Computed values

## C at an interstitial site near the interface between (11-20)-oriented 4H-SiC and its SiO2 overlayer, 1.3 Å into the amorphous SiO2 from interface 2, bonded to 1 C + 1 H + 1 O + 1 Si at charge +2, bonded to 1 O + 2 Si at charge -2
TASK results
remark: one site in one model; the defect moves or rebonds away from this site; the same calculation in HSE06 missed its lab check
transition level above valence band of 4H-SiC (+2/0): 0.23 eV